First-principles data

1. AgZn4 (Immm), (001)-oriented surface, 6.8 Å film: PET-OMat-S (machine-learned potential) γ_surf 0.9 J/m^2